With vdW-DF-C09, we obtain for RbTlTe [R3m] a conduction-band effective mass of 0.36 m_0.
With LAK, we obtain for Sc2TaNbO8 [P-1] a conduction-band effective mass of 0.75 m_0.